Ru2Cu7Al3 (I-4m2), +3% (001) biaxial strain by PBEsol+DMFT → largest persistent d-electron local moment in the paramagnet 0.285 Bohr magnetons, maximum instantaneous local moment of a d shell 1.471 Bohr magnetons, quasiparticle mass enhancement factor m*/m_b 1.183
SmPdGe (Cmcm) by PBEsol+DMFT → largest persistent d-electron local moment in the paramagnet 0.016 Bohr magnetons, maximum instantaneous local moment of a d shell 0.774 Bohr magnetons, quasiparticle mass enhancement factor m*/m_b 1.011
Ru3Ga (Fm-3m) by PBEsol+DMFT → largest persistent d-electron local moment in the paramagnet 0.864 Bohr magnetons, maximum instantaneous local moment of a d shell 1.766 Bohr magnetons, quasiparticle mass enhancement factor m*/m_b 1.922
TiMnCrO6 (P312) by PBEsol+DMFT (remark: not the ground state) → largest persistent d-electron local moment in the paramagnet 2.858 Bohr magnetons, maximum instantaneous local moment of a d shell 3.076 Bohr magnetons
Ti5Si (R32), P = 5 GPa by PBEsol+DMFT → largest persistent d-electron local moment in the paramagnet 0.163 Bohr magnetons, maximum instantaneous local moment of a d shell 1.664 Bohr magnetons, quasiparticle mass enhancement factor m*/m_b 1.190
FeCo2Ni (I4/mmm) by PBEsol+DMFT → largest persistent d-electron local moment in the paramagnet 1.820 Bohr magnetons, maximum instantaneous local moment of a d shell 2.376 Bohr magnetons
SrMn2N3 (Cmcm), on the lattice of BaMn2N3 by PBEsol+DMFT → largest persistent d-electron local moment in the paramagnet 0.530 Bohr magnetons, maximum instantaneous local moment of a d shell 2.009 Bohr magnetons, quasiparticle mass enhancement factor m*/m_b 1.604
ZrMo2S8 (P-3m1) by PBEsol+DMFT → largest persistent d-electron local moment in the paramagnet 0.000 Bohr magnetons, maximum instantaneous local moment of a d shell 1.728 Bohr magnetons
Mo2SnS6 (P-3m1) by PBEsol+DMFT → largest persistent d-electron local moment in the paramagnet 0.169 Bohr magnetons, maximum instantaneous local moment of a d shell 1.829 Bohr magnetons, quasiparticle mass enhancement factor m*/m_b 1.180
HfRh4In2Si (P4/mmm) by PBEsol+DMFT → largest persistent d-electron local moment in the paramagnet 0.057 Bohr magnetons, maximum instantaneous local moment of a d shell 1.178 Bohr magnetons, quasiparticle mass enhancement factor m*/m_b 1.073
Ni9Cd3CN2 (P-3m1) by PBEsol+DMFT → largest persistent d-electron local moment in the paramagnet 0.102 Bohr magnetons, maximum instantaneous local moment of a d shell 1.014 Bohr magnetons, quasiparticle mass enhancement factor m*/m_b 1.440
Ti2Rh (I4/mmm) by PBEsol+DMFT → largest persistent d-electron local moment in the paramagnet 0.060 Bohr magnetons, maximum instantaneous local moment of a d shell 1.623 Bohr magnetons, quasiparticle mass enhancement factor m*/m_b 1.149
HfMnAu6 (C2/m) by PBEsol+DMFT → largest persistent d-electron local moment in the paramagnet 3.916 Bohr magnetons, maximum instantaneous local moment of a d shell 3.988 Bohr magnetons
Ba2CoPtN (P4/mmm), lattice fixed to that of Ca2CoPtN by PBEsol+DMFT → largest persistent d-electron local moment in the paramagnet 1.262 Bohr magnetons, maximum instantaneous local moment of a d shell 1.759 Bohr magnetons, quasiparticle mass enhancement factor m*/m_b 4.123
Hf3V5Zn2 (Amm2) by PBEsol+DMFT → largest persistent d-electron local moment in the paramagnet 1.390 Bohr magnetons, maximum instantaneous local moment of a d shell 2.285 Bohr magnetons, quasiparticle mass enhancement factor m*/m_b 1.724
Cr2PtB2 (Immm) by PBEsol+DMFT (remark: not the ground state) → largest persistent d-electron local moment in the paramagnet 0.519 Bohr magnetons, maximum instantaneous local moment of a d shell 2.071 Bohr magnetons, quasiparticle mass enhancement factor m*/m_b 1.483
Pd3In (Pm-3m), +1.2% (110) biaxial strain by PBEsol+DMFT → largest persistent d-electron local moment in the paramagnet 0.034 Bohr magnetons, maximum instantaneous local moment of a d shell 0.674 Bohr magnetons, quasiparticle mass enhancement factor m*/m_b 1.056
Fe3Ir (P4/mmm), +3.6% (001) biaxial strain by PBEsol+DMFT → largest persistent d-electron local moment in the paramagnet 2.299 Bohr magnetons, maximum instantaneous local moment of a d shell 2.643 Bohr magnetons
SrNiMnGe2 (I-4m2) by PBEsol+DMFT → largest persistent d-electron local moment in the paramagnet 2.462 Bohr magnetons, maximum instantaneous local moment of a d shell 2.943 Bohr magnetons
Zr4Ir2Co (R-3m), +2% (0001) biaxial strain by PBEsol+DMFT → largest persistent d-electron local moment in the paramagnet 0.712 Bohr magnetons, maximum instantaneous local moment of a d shell 1.566 Bohr magnetons, quasiparticle mass enhancement factor m*/m_b 1.546
Ti2Co4GaAl (P4/mmm), P4/mmm-type order, 67% pairs of dissimilar atoms by PBEsol+DMFT → largest persistent d-electron local moment in the paramagnet 0.290 Bohr magnetons, maximum instantaneous local moment of a d shell 1.594 Bohr magnetons, quasiparticle mass enhancement factor m*/m_b 1.553
CuZnF5 (C2/m) by PBEsol+DMFT → largest persistent d-electron local moment in the paramagnet 1.820 Bohr magnetons, maximum instantaneous local moment of a d shell 1.863 Bohr magnetons
Hf3Zr2VN6 (P3m1), -1% (0001) biaxial strain by PBEsol+DMFT → largest persistent d-electron local moment in the paramagnet 0.622 Bohr magnetons, maximum instantaneous local moment of a d shell 1.829 Bohr magnetons, quasiparticle mass enhancement factor m*/m_b 1.254
Co4Pt5Cu (P4/mmm) by PBEsol+DMFT → largest persistent d-electron local moment in the paramagnet 1.307 Bohr magnetons, maximum instantaneous local moment of a d shell 1.814 Bohr magnetons, quasiparticle mass enhancement factor m*/m_b 2.737
Mn3FeCo2Ni6 (Pmm2), +2% (001) biaxial strain by PBEsol+DMFT → largest persistent d-electron local moment in the paramagnet 3.256 Bohr magnetons, maximum instantaneous local moment of a d shell 3.487 Bohr magnetons
Rb2NaCrI6 (P-3m1) by PBEsol+DMFT → largest persistent d-electron local moment in the paramagnet 3.391 Bohr magnetons, maximum instantaneous local moment of a d shell 3.570 Bohr magnetons
LaY2Co2B2O3 (I4/mmm) by PBEsol+DMFT → largest persistent d-electron local moment in the paramagnet 0.000 Bohr magnetons, maximum instantaneous local moment of a d shell 1.333 Bohr magnetons, quasiparticle mass enhancement factor m*/m_b 1.095
Ti4PtGa (I422) by PBEsol+DMFT → largest persistent d-electron local moment in the paramagnet 0.233 Bohr magnetons, maximum instantaneous local moment of a d shell 1.659 Bohr magnetons, quasiparticle mass enhancement factor m*/m_b 1.230
KFeO3 (R-3) by PBEsol+DMFT → largest persistent d-electron local moment in the paramagnet 2.809 Bohr magnetons, maximum instantaneous local moment of a d shell 3.085 Bohr magnetons
Fe3Ni5 (R-3m), P = 2.5 GPa by PBEsol+DMFT → largest persistent d-electron local moment in the paramagnet 1.835 Bohr magnetons, maximum instantaneous local moment of a d shell 2.382 Bohr magnetons
Rb2NaMnH6 (P-3m1) by PBEsol+DMFT → largest persistent d-electron local moment in the paramagnet 2.237 Bohr magnetons, maximum instantaneous local moment of a d shell 2.515 Bohr magnetons
Mo2In2C (P63/mmc), +1% (0001) biaxial strain by PBEsol+DMFT → largest persistent d-electron local moment in the paramagnet 0.109 Bohr magnetons, maximum instantaneous local moment of a d shell 1.754 Bohr magnetons, quasiparticle mass enhancement factor m*/m_b 1.102